RPBE//rev-vdW-DF2 gives the bond scission of adsorbed CH3C(CH)CH3 that gives CH3C(CH)CH2* and H* on copper (111) an activation barrier relative to the adsorbed reactant of 1.36 eV.
optB88-vdW//rev-vdW-DF2 gives SiH2OC(CF3)(CHC(CF3)(O))(a) → SiHOC(CF3)(CHC(CF3)(O))(a) + H(a) on ruthenium(0001) (remark: the same calculation in rev-vdW-DF2 missed its lab check) an activation barrier relative to the adsorbed reactant of 0.06 eV.